DFT results

trigonal RhAuSn2 (space group P-3m1) / r2SCAN meta-GGA / magnetic moment: 0.00 μB/atom
Ti2Pd4Zn (space group I4/mmm) / r2SCAN meta-GGA / bulk modulus: 172 GPa
CaMgPO3N (space group Pnma) / HSE06 hybrid DFT / computed band gap: 5.65 eV
orthorhombic NaBeN (space group Cmce), neutral missing nitrogen atom, N-rich / r2SCAN meta-GGA / formation energy: 4.06 eV
hexagonal CdB2O4 (space group P63) / HSE06 hybrid DFT / computed least direct gap: 5.41 eV
(11-1)-oriented monoclinic Tl3PmCl6 surface (space group P21/c) / r2SCAN+rVV10 / surface energy: 0.25 J/m2
monoclinic K4Mo2O6S2·3H2O (space group C2/c) / GW (G0W0@r2SCAN) / computed band gap: 6.05 eV
orthorhombic GaAl4As5 (space group Cmc21) / HSE06 hybrid DFT / computed least direct gap: 2.32 eV / computed band gap with spin-orbit coupling: 2.05 eV
(110)-oriented tetragonal VPt8 surface (space group I4/mmm) / r2SCAN meta-GGA / surface energy: 1.87 J/m2
hexagonal NaY2Se3 (space group P63/mmc) / r2SCAN meta-GGA / magnetic moment: 0.00 μB/atom
monoclinic ThSiS4 (space group P21/c) / DFT (PBEsol) / density: 4.89 g/cm³ / energy above competing phases: 69 meV/atom
orthorhombic Sr3AlN3 (space group Cmce) / HSE06 hybrid DFT / computed band gap: 2.34 eV
monoclinic Mg2As2O7 (space group P21) / r2SCAN meta-GGA / density: 3.95 g/cm³ / cohesive energy: 4.69 eV/atom [lab value: Mg2As2O7 (thortveitite type, C2/m): density = 3.982 g/cm³ (directly measured density)]
triclinic Na3SrTaO5 (space group P-1) / r2SCAN meta-GGA / electronic permittivity by r2SCAN: 3.25
orthorhombic Ni8N (space group Pmma) / r2SCAN meta-GGA (remark: the magnetic order is undecided) / largest atomic moment: 0.85 μB / magnetisation: 0.00 T / size of the spin polarisation at Fermi level: 0.00 % / lead of parallel spins over the best other order: 0.0 meV per magnetic atom
monoclinic TlHfO(AsO4) (space group P21/c) / HSE06 hybrid DFT / computed band gap: 4.88 eV
monoclinic Zr2SnO5 (space group P21) / r2SCAN meta-GGA / bulk modulus: 99 GPa
(010)-oriented orthorhombic Cu3Al2 surface (space group Cmcm) / r2SCAN meta-GGA / work function: 4.53 eV
rhombohedral Ba3Al3As5 (space group R-3c) / r2SCAN+rVV10 / formation energy: -1.09 eV/atom
monoclinic TlUVO6 (space group P21/c), silicon replacing vanadium / the study of a defect (r2SCAN, against HSE06's band edges) / defect's formation energy in mid-gap, under the growth that favours it: 1.55 eV
orthorhombic MgZnAs4 (space group P2221) / r2SCAN meta-GGA / bulk modulus: 48 GPa
(0001)-oriented hexagonal LiIr surface (space group P-6m2) / r2SCAN+rVV10 / surface energy: 1.41 J/m2
Ba2O (space group P4/nmm), (201) surface / r2SCAN+rVV10 / surface energy: 0.37 J/m2
orthorhombic Ba2Ta2O7 (space group Cmcm) / HSE06 hybrid DFT / computed least direct gap: 4.50 eV / density: 7.61 g/cm³ / energy above competing phases: 5 meV/atom
La8PdTa6MoO32 (space group P1), (01-1) surface / r2SCAN meta-GGA (remark: may be polar) / surface energy: 1.21 J/m2
(010)-oriented orthorhombic NbV7F16 surface (space group Immm), slab: large / the study of adsorption in HSE06+D4 (starting from r2SCAN's structures) / adsorption energy of H by HSE06+D4: -0.58 eV
orthorhombic Hf12Ti35P (space group Amm2) / r2SCAN meta-GGA / density: 7.24 g/cm³ / energy above competing phases: 85 meV/atom / cohesive energy: 5.08 eV/atom / states at Fermi level: 0.82 per eV per atom
monoclinic CsLiNi12Sb2O18 (space group C2/m) / r2SCAN+U / formation energy: -1.39 eV/atom
(101)-oriented orthorhombic Rb3VSe4 surface (space group Pnma) / r2SCAN+rVV10 / surface energy: 0.33 J/m2
tetragonal YSc2PbN (space group P4/mmm), face: (0 0 1) / r2SCAN meta-GGA / mean surface energy of the equilibrium shape: 1.05 J/m² / share of the equilibrium shape on its main form of face: 26 % / flatness of the equilibrium shape: 1.16 / elongation of the equilibrium shape: 1 / sphericity of the equilibrium shape: 0.93 / formation energy of a 5 nm particle: -0.976 eV per atom
RbGaPo2 (space group I4/mcm), elements: metals / HSE06 hybrid DFT / energy of the cheapest swap of two unlike atoms: 3.16 eV
Ba2ZrSe2S2 (space group Pbam) / r2SCAN meta-GGA / volume: 30.0 Å³/atom